DFT results

* monoclinic HfO2 (P21/c), Mo on Hf's site, charge 0, spin 1, about C1 symmetry, nucleus: O with 1 Mo at 2.13 Å and 3 Hf at 2.14 to 2.25 Å, 2.13 Å from the atom with the most spin: r2SCAN on HSE06 geometries nuclear quadrupole coupling constant of ¹⁷O -2.12 MHz, net spin within the atom's Voronoi cell 0.045 electrons
* θ-Al2O3 (C2/m), N on O's site, charge 0, spin 1/2, on the O site with 3 Al at a mean 1.79 Å, about Cs symmetry, nucleus: O with 3 Al at 1.76 to 1.88 Å, 2.61 Å from the atom with the most spin: r2SCAN on HSE06 geometries nuclear quadrupole coupling constant of ¹⁷O 2.89 MHz, net spin within the atom's Voronoi cell 0.061 electrons